the reaction Co(CO)3(NO)(g) + 2 SiH3CH3(g) → CoSi2(s) + HCN(g) + 4 CO(g) + 11/2 H2(g) | r2SCAN+rVV10//rev-vdW-DF2 (remark: this method missed its lab check, putting depositions too far uphill) | ΔE_elec of reaction: 3.67 eV | thermodynamic driving force as ΔG of reaction at 200 °C, each gas at 1 bar: -1.52 eV | thermodynamic driving force as ΔG of reaction at 300 °C, each gas at 1 bar: -2.43 eV | thermodynamic driving force as ΔG of reaction at 400 °C, each gas at 1 bar: -3.35 eV
the reaction 13/3 Al(CH3)3(g) + TiF4(g) → Al3Ti(s) + 4/3 AlF3(g) + 13/2 C2H6(g) | RPBE//rev-vdW-DF2 (remark: this method missed its lab check, putting depositions too far uphill) | ΔE_elec of reaction: -4.32 eV | thermodynamic driving force as ΔG of reaction at 200 °C, each gas at 1 bar: -3.80 eV | thermodynamic driving force as ΔG of reaction at 300 °C, each gas at 1 bar: -3.79 eV | thermodynamic driving force as ΔG of reaction at 400 °C, each gas at 1 bar: -3.76 eV
the reaction Mo(CH2CHCH2)Cp(CO)2(g) + 14/3 O3(g) → Mo(s) + 6 CO2(g) + 4 CO(g) + 5 H2(g) | rev-vdW-DF2 (remark: this method missed its lab check, putting depositions too far uphill) | ΔE_elec of reaction: -29.67 eV | thermodynamic driving force as ΔG of reaction at 200 °C, each gas at 1 bar: -36.52 eV | thermodynamic driving force as ΔG of reaction at 300 °C, each gas at 1 bar: -37.77 eV | thermodynamic driving force as ΔG of reaction at 400 °C, each gas at 1 bar: -39.01 eV
reaction 1/2 [RhCl(PF3)2]2(g) + 1/2 chd(g) → Rh(s) + 1/2 C6H6(g) + 2 PF3(g) + HCl(g), chd: 1,3-cyclohexadiene | rev-vdW-DF2 (remark: this method missed its lab check, putting depositions too far uphill) | ΔE_elec of reaction: 0.96 eV | thermodynamic driving force as ΔG of reaction at 200 °C, each gas at 1 bar: -1.09 eV | thermodynamic driving force as ΔG of reaction at 300 °C, each gas at 1 bar: -1.46 eV | thermodynamic driving force as ΔG of reaction at 400 °C, each gas at 1 bar: -1.83 eV
reaction 3 RhCp(CO)2(g) + 4/3 Si3H8(g) → Rh3Si4(s) + 3 CpH(g) + 6 CO(g) + 23/6 H2(g) | optB88-vdW//rev-vdW-DF2 (remark: this method missed its lab check, putting depositions too far uphill) | ΔE_elec of reaction: -1.49 eV | thermodynamic driving force as ΔG of reaction at 200 °C, each gas at 1 bar: -6.68 eV | thermodynamic driving force as ΔG of reaction at 300 °C, each gas at 1 bar: -7.69 eV | thermodynamic driving force as ΔG of reaction at 400 °C, each gas at 1 bar: -8.68 eV
the reaction Ir(C2H4)2Cp(g) + 23/2 H2(g) → Ir(s) + 9 CH4(g) | optB88-vdW//rev-vdW-DF2 (remark: this method missed its lab check, putting depositions too far uphill) | ΔE_elec of reaction: -10.75 eV | thermodynamic driving force as ΔG of reaction at 200 °C, each gas at 1 bar: -7.48 eV | thermodynamic driving force as ΔG of reaction at 300 °C, each gas at 1 bar: -7.15 eV | thermodynamic driving force as ΔG of reaction at 400 °C, each gas at 1 bar: -6.78 eV
the reaction 4 RhAl(s) + Rh(acac)3(g) → 2 Al2O3(s) + 5 Rh(s) + 39/4 C(s) + 21/4 CH4(g), acac: acetylacetonate | optB88-vdW//rev-vdW-DF2 (remark: this method missed its lab check, putting depositions too far uphill) | ΔE_elec of reaction: -17.18 eV | thermodynamic driving force as ΔG of reaction at 200 °C, each gas at 1 bar: -19.26 eV | thermodynamic driving force as ΔG of reaction at 300 °C, each gas at 1 bar: -19.60 eV | thermodynamic driving force as ΔG of reaction at 400 °C, each gas at 1 bar: -19.93 eV
reaction 3 MoI4(g) + 1/2 Si2Cl6(g) + 3/2 H2(g) → Mo3Si(s) + 6 I2(g) + 3 HCl(g) | optB88-vdW//rev-vdW-DF2 (remark: this method missed its lab check, putting depositions too far uphill) | ΔE_elec of reaction: 4.81 eV | thermodynamic driving force as ΔG of reaction at 200 °C, each gas at 1 bar: 2.62 eV | thermodynamic driving force as ΔG of reaction at 300 °C, each gas at 1 bar: 2.19 eV | thermodynamic driving force as ΔG of reaction at 400 °C, each gas at 1 bar: 1.77 eV
reaction 1/2 [CoCl2]2(g) + SiCl4(g) + 3 H2(g) → CoSi(s) + 6 HCl(g) | RPBE//rev-vdW-DF2 (remark: this method missed its lab check, putting depositions too far uphill) | ΔE_elec of reaction: 1.24 eV | thermodynamic driving force as ΔG of reaction at 200 °C, each gas at 1 bar: 0.29 eV | thermodynamic driving force as ΔG of reaction at 300 °C, each gas at 1 bar: 0.09 eV | thermodynamic driving force as ΔG of reaction at 400 °C, each gas at 1 bar: -0.11 eV
the reaction 3 Ir(acac)3(g) + 7/2 H2(g) + 5 SiH4(g) → Ir3Si5(s) + 9 CH3CHCH2(g) + 9 CH2CO(g) + 9 H2O(g), acac: acetylacetonate | r2SCAN+rVV10//rev-vdW-DF2 (remark: this method missed its lab check, putting depositions too far uphill) | ΔE_elec of reaction: 3.00 eV | thermodynamic driving force as ΔG of reaction at 200 °C, each gas at 1 bar: -10.24 eV | thermodynamic driving force as ΔG of reaction at 300 °C, each gas at 1 bar: -13.07 eV | thermodynamic driving force as ΔG of reaction at 400 °C, each gas at 1 bar: -15.85 eV
reaction RuCl2(CO)3(g) + 3 N2O(g) → Ru(s) + 3 CO2(g) + Cl2(g) + 3 N2(g) | RPBE//rev-vdW-DF2 (remark: this method missed its lab check, putting depositions too far uphill) | ΔE_elec of reaction: -6.50 eV | thermodynamic driving force as ΔG of reaction at 200 °C, each gas at 1 bar: -8.35 eV | thermodynamic driving force as ΔG of reaction at 300 °C, each gas at 1 bar: -8.71 eV | thermodynamic driving force as ΔG of reaction at 400 °C, each gas at 1 bar: -9.07 eV
the reaction MoF6(g) + 7/6 Si3H8(g) → MoSi2(s) + 3/2 SiF4(g) + 14/3 H2(g) | r2SCAN+rVV10//rev-vdW-DF2 (remark: this method missed its lab check, putting depositions too far uphill) | ΔE_elec of reaction: -8.82 eV | thermodynamic driving force as ΔG of reaction at 200 °C, each gas at 1 bar: -10.76 eV | thermodynamic driving force as ΔG of reaction at 300 °C, each gas at 1 bar: -11.12 eV | thermodynamic driving force as ΔG of reaction at 400 °C, each gas at 1 bar: -11.49 eV
reaction 31 Ni(CH2CHCH2)Cp(g) + 6 Si2Cl6(g) + 18 H2(g) → Ni31Si12(s) + 31 CpH(g) + 31 CH2CCH2(g) + 36 HCl(g) | rev-vdW-DF2 (remark: this method missed its lab check, putting depositions too far uphill) | ΔE_elec of reaction: 33.12 eV | thermodynamic driving force as ΔG of reaction at 200 °C, each gas at 1 bar: -3.23 eV | thermodynamic driving force as ΔG of reaction at 300 °C, each gas at 1 bar: -10.21 eV | thermodynamic driving force as ΔG of reaction at 400 °C, each gas at 1 bar: -17.01 eV
reaction SiH3Cl(g) → 3/4 Si(s) + 1/4 SiCl4(g) + 3/2 H2(g) | RPBE//rev-vdW-DF2 (remark: not checked against measurements) | ΔE_elec of reaction: -0.01 eV | thermodynamic driving force as ΔG of reaction at 200 °C, each gas at 1 bar: -0.33 eV | thermodynamic driving force as ΔG of reaction at 300 °C, each gas at 1 bar: -0.39 eV | thermodynamic driving force as ΔG of reaction at 400 °C, each gas at 1 bar: -0.45 eV
reaction 1/2 [Al(N(CH3)2)3]2(g) + RhCp(CO)2(g) → RhAl(s) + CpH(g) + 3 CH3NCH2(g) + 2 CO(g) + H2(g) | optB88-vdW//rev-vdW-DF2 (remark: this method missed its lab check, putting depositions too far uphill) | ΔE_elec of reaction: 4.65 eV | thermodynamic driving force as ΔG of reaction at 200 °C, each gas at 1 bar: 0.03 eV | thermodynamic driving force as ΔG of reaction at 300 °C, each gas at 1 bar: -0.81 eV | thermodynamic driving force as ΔG of reaction at 400 °C, each gas at 1 bar: -1.64 eV
reaction 9/2 Mo3Si(s) + Mo(PF3)6(g) → 17/4 Mo3P(s) + 7/4 MoP(s) + 9/2 SiF4(g) | optB88-vdW//rev-vdW-DF2 (remark: this method missed its lab check, putting depositions too far uphill) | ΔE_elec of reaction: -15.12 eV | thermodynamic driving force as ΔG of reaction at 200 °C, each gas at 1 bar: -17.75 eV | thermodynamic driving force as ΔG of reaction at 300 °C, each gas at 1 bar: -18.25 eV | thermodynamic driving force as ΔG of reaction at 400 °C, each gas at 1 bar: -18.74 eV